Calculated properties

Within HSE06, Ca(Ga)-Mn(Ga) in GaN (charge +1, spin 1, about Cs symmetry, nucleus: Ga with 4 N at 1.92 to 2.02 Å, 3.17 Å from the atom with the most spin, mean of 2 alike) (remark: the isotropic part lacks core polarization) is found to have a smallest-magnitude principal value of the ⁶⁹Ga hyperfine tensor of 24.4 MHz, a ⁶⁹Ga principal hyperfine coupling constant (second largest in magnitude) of 24.8 MHz and a ⁶⁹Ga principal hyperfine coupling constant (largest in magnitude) of 30.4 MHz.